First-principles data

In1 Ir2 Te3 [No. 164]
functional: r2SCAN+rVV10
reflectivity (450 nm): 48 %
reflectivity (550 nm): 48 %
reflectivity (633 nm): 48 %
reflectivity (650 nm): 48 %

Pd3 Y3 Zn8 [No. 71]
functional: r²SCAN
reflectivity (450 nm): 59 %
reflectivity (550 nm): 63 %
reflectivity (633 nm): 66 %
reflectivity (650 nm): 67 %

TlAg5Te4 [Immm]
functional: r2SCAN+rVV10
reflectivity (450 nm): 31 %
reflectivity (550 nm): 27 %
reflectivity (633 nm): 30 %
reflectivity (650 nm): 30 %

Ga2 Pt8 Sn1 [No. 12]
functional: r²SCAN
reflectivity (450 nm): 51 %
reflectivity (550 nm): 56 %
reflectivity (633 nm): 60 %
reflectivity (650 nm): 61 %

Ag1 Ti2 Zn1 [No. 99]
functional: r²SCAN
reflectivity (450 nm): 58 %
reflectivity (550 nm): 61 %
reflectivity (633 nm): 62 %
reflectivity (650 nm): 62 %

Au2 Sb2 Sr1 [No. 11]
functional: r2SCAN+rVV10
reflectivity (450 nm): 47 %
reflectivity (550 nm): 47 %
reflectivity (633 nm): 46 %
reflectivity (650 nm): 46 %

Mg2 Pt1 Sn2 [No. 12]
functional: r²SCAN
reflectivity (450 nm): 54 %
reflectivity (550 nm): 52 %
reflectivity (633 nm): 52 %
reflectivity (650 nm): 53 %

Au2 Ir1 Sc5 [No. 55]
functional: r²SCAN
reflectivity (450 nm): 39 %
reflectivity (550 nm): 48 %
reflectivity (633 nm): 50 %
reflectivity (650 nm): 50 %

Zr3Ir2PdZn3 [P-62m]
functional: r²SCAN
reflectivity (450 nm): 53 %
reflectivity (550 nm): 52 %
reflectivity (633 nm): 48 %
reflectivity (650 nm): 49 %

Rh3 Zn1 Zr2 [No. 164]
functional: r²SCAN
reflectivity (450 nm): 45 %
reflectivity (550 nm): 41 %
reflectivity (633 nm): 43 %
reflectivity (650 nm): 44 %

Ir1 Ru2 Y3 [No. 123]
functional: r²SCAN
reflectivity (450 nm): 36 %
reflectivity (550 nm): 43 %
reflectivity (633 nm): 50 %
reflectivity (650 nm): 51 %

Ni3 Si2 Y2 [No. 12]
functional: r²SCAN
reflectivity (450 nm): 43 %
reflectivity (550 nm): 50 %
reflectivity (633 nm): 53 %
reflectivity (650 nm): 54 %

Mg4NiAu3 [P4/mmm]
functional: r²SCAN
reflectivity (450 nm): 79 %
reflectivity (550 nm): 79 %
reflectivity (633 nm): 78 %
reflectivity (650 nm): 78 %

As1 Sb1 Sc4 Se2 [No. 10]
functional: r²SCAN
reflectivity (450 nm): 33 %
reflectivity (550 nm): 32 %
reflectivity (633 nm): 32 %
reflectivity (650 nm): 31 %

Al2 Rh1 V1 [No. 123]
functional: r²SCAN
reflectivity (450 nm): 52 %
reflectivity (550 nm): 52 %
reflectivity (633 nm): 58 %
reflectivity (650 nm): 59 %

Pd1 Sc3 Te2 Zr3 [No. 189]
functional: r²SCAN
reflectivity (450 nm): 49 %
reflectivity (550 nm): 54 %
reflectivity (633 nm): 55 %
reflectivity (650 nm): 56 %